Calculated properties

1. Cu8HfSn3S12 (P1), (111) surface: DFT-r2SCAN specific surface energy 0.40 J/m²
2. V2Os3Al (P-3m1), neutral Al vacancy: DFT-r2SCAN net moment change per monovacancy (ΔM_vac) -3.58 μ_B
3. tetragonal trirutile CrTa2O6: DFT-HSE06 theoretical minimum vertical gap between the valence and conduction bands 1.19 eV
4. MoAlSi (P3_212, trigonal), (11-21) face: PET-MAD E_ads(H2O, molecular) (MLIP energies and geometries) -1.01 eV
5. trigonal LN: DFT-r2SCAN shear modulus 67 GPa, tensile modulus 169 GPa; vs experimental value: shear modulus = 66.2 GPa (trigonal, single crystal, 293 K, Hill average of single-crystal constants, adiabatic, resonance), Young's modulus = 170 GPa
6. Dy2RuCd2 (I4/mmm): DFT-r2SCAN formation energy -0.40 eV per atom
7. Nb6NiRh (Pm-3): DFT-r2SCAN elongation of the Wulff polyhedron 1, flatness of the crystal's equilibrium form 1, fraction of the Wulff shape covered by the predominant {hkl} family 42.6 %, mean specific surface energy of the Wulff polyhedron 2.56 J/m², ΔEf (5 nm particle) 0.135 eV per atom, particle sphericity from the Wulff construction 0.98
8. Ga16Te8Se31S (Cm, monoclinic), (001) face: DFT-r2SCAN (remark: may be polar) specific surface energy 0.46 J/m²
9. MgC2 (magnesium acetylide) (P4_2/mnm, tetragonal): r²SCAN+rVV10 ρ 2.12 g/cm3, energy above the convex hull of competing phases 313 meV/atom, cohesive energy Ec 5.43 eV per atom; vs experimental value: density = 2.073 g/cm³ (X-ray)
10. Co5Ga (C2/m, monoclinic), (310) face: DFT-r2SCAN vacuum work function 4.92 eV
11. Mg3NiO4 (Pm-3m), (100) surface: r²SCAN+U+rVV10 specific surface energy 1.32 J/m²
12. Mg2Zr3O8 (C2/m, monoclinic): DFT-r2SCAN net magnetization 0.00 μB/atom
13. LaAl3O6 (C2/c, monoclinic), point defect Na_i: r²SCAN, against HSE06's band edges donor CTL below the CB minimum 0.60 eV, deepest defect energy level (above the VBM or below the CBM, whichever is closer) 0.60 eV
14. O-Ti2NbAl, (001) face: DFT-r2SCAN vacuum work function 4.43 eV
15. K6CdO4 (P63mc): DFT-r2SCAN electronic contribution to the dielectric constant from r2SCAN 3.14
16. Tl2Ir2O7 (Fd-3m), neutral O vacancy, O-rich: DFT-r2SCAN formation enthalpy 0.34 eV
17. HfZr2Al4C6 (R-3m, rhombohedral), (0001) face: DFT-r2SCAN CO adsorption energy (r2SCAN) -0.47 eV
18. hcp Tm (P63/mmc), (10-11) surface: DFT-r2SCAN vacuum work function 3.27 eV; vs experimental value: Tm (P63/mmc): work function = 3.1 eV (polycrystal)
19. Cu3SbSe4 (P-43m, cubic), (110) face: BEEF-vdW, on RPBE's structures BEEF-vdW hydrogen adsorption energy E_ads -0.11 eV, BEEF-vdW adsorption energy of CO -0.53 eV, hydrogen adsorption energy minus CO adsorption energy calculated with the BEEF-vdW functional 0.42 eV
20. Nb36PdGa17C18 (P-6m2): DFT-r2SCAN net magnetization 0.00 μB/atom
21. Hf4NbN5 (P-6m2): DFT-r2SCAN formation energy -1.69 eV per atom
22. monoclinic copper germanium sulfide, neutral point defect V_S: DFT-r2SCAN net moment change per monovacancy (ΔM_vac) 0.00 μ_B
23. La2PtCu (Pmc2_1, orthorhombic), neutral point defect V_Cu: DFT-r2SCAN net moment change per monovacancy (ΔM_vac) 0.00 μ_B
24. BaZn2Sn2 (I4/mmm, tetragonal): DFT-r2SCAN formation energy -0.45 eV per atom
25. Sr3Au3Al2 (Cmcm, orthorhombic), (001) face: DFT-r2SCAN specific surface energy 0.62 J/m²
26. BaCu3O4 (Cmmm): r²SCAN+rVV10 ρ 5.55 g/cm3, energy above the convex hull of competing phases 25 meV/atom, cohesive energy Ec 4.58 eV per atom
27. Li4Ca3Si2N6 (C2/m, monoclinic): DFT-r2SCAN bulk modulus B 107 GPa
28. Cu16Cd8Si7CSe24S8 (Cm, monoclinic), (110) face: DFT-r2SCAN specific surface energy 0.49 J/m²
29. CeSn3 (Pm-3m, cubic), (111) face: DFT-r2SCAN ΔE_ads of undissociated H2O at the r²SCAN level -0.86 eV
30. Ca2Ag5Zn5 (Pmmm, orthorhombic): DFT-r2SCAN ρ 6.97 g/cm3, energy above the convex hull of competing phases 1 meV/atom, cohesive energy Ec 2.38 eV per atom, density of states at the Fermi energy 0.42 per eV per atom
31. realgar (As4S4) (P21/c), Si on As's site: the study of a defect (r²SCAN+rVV10, against HSE06's band edges) defect formation enthalpy at mid-gap EF under the growth conditions most favourable to the defect 2.02 eV
32. cubic antiperovskite manganese copper nitride, (100) face: DFT-r2SCAN specific surface energy 1.56 J/m²